First-principles data

Crystal; System; Functional; Remark; a_iso(¹⁴N) [MHz]; Dipolar hyperfine coupling T of ¹⁴N (A∥ = A_iso + 2T) [MHz]; ¹⁴N nuclear quadrupole coupling constant [MHz]; Integrated spin magnetization in the atom's Voronoi volume [electrons]
GaN; defect pair of F in an interstitial position and a Ge atom occupying a Ga lattice site (F_i–Ge_Ga), charge +1, spin 1/2, about C1 symmetry, nucleus: N with 4 Ga at 1.94 to 1.97 Å, 2.74 Å from the atom with the most spin; PBEsol on HSE06 geometries; this charge is never the stable one; 12.9; 5.10; 0.13; 0.098